Calculated properties

compound & space group & method & result \\
\hline
SrCdGeS$_4$ & #40 & r2SCAN+rVV10 & mean Bader charge (Sr) 1.58 e; mean Bader charge (Cd) 0.95 e; mean Bader charge (Ge) 1.43 e; mean Bader charge (S) -0.99 e \\
Ti4Co2Pt3 & P-3m1 & r2SCAN meta-GGA & bulk modulus 183 GPa \\
Na2Ti4O9 & C2/m & r2SCAN + SOC & valence spin splitting 0.00 meV; valence spin splitting coefficient α 0.00 eV Å; conduction spin splitting 0.00 meV; conduction spin splitting coefficient α 0.00 eV Å \\
FrMnCl$_3$ & #194 & r2SCAN+U+rVV10 & energy of formation -1.96 eV per atom \\